monoclinic AmRbPS₄ (space group P2₁/m, No. 11) by r2SCAN+rVV10 -> Am local moment 6.48 Bohr magnetons
Sc6MnBi2 (space group P-62m) by DFT (r2SCAN) -> Mn local moment -3.51 Bohr magnetons
Rb2ScPuSe4 (space group P2/m) by r2SCAN+rVV10 -> Pu local moment 4.80 Bohr magnetons
monoclinic NiSc₅ (space group C2/m, No. 12) by DFT (r2SCAN) -> Ni local moment 0.07 Bohr magnetons
KMgPu2Cl8 (space group P2/m) by r2SCAN+rVV10 -> Pu local moment 5.10 Bohr magnetons
rhombohedral VKSe₂ (space group R3̄m, No. 166) by DFT (r2SCAN) -> V local moment 1.89 Bohr magnetons, Se local moment -0.05 Bohr magnetons
Na2PaPuS4 (space group P2/m) by DFT (r2SCAN) -> Pa local moment 1.11 Bohr magnetons, Pu local moment 4.96 Bohr magnetons
orthorhombic Fe₁₀HfLa (space group Pmmm, No. 47) by DFT (r2SCAN) -> La local moment -0.31 Bohr magnetons, Hf local moment -0.53 Bohr magnetons